{"formula": "ordered SnS₁.₅Te₀.₂₅Se₀.₂₅", "sg": "Pm", "xc": "HSE06+D3(BJ)", "energy of mixing from Sn2S3Se and Sn2S3Te in the Pmn21 structure [meV/atom]": 2.337}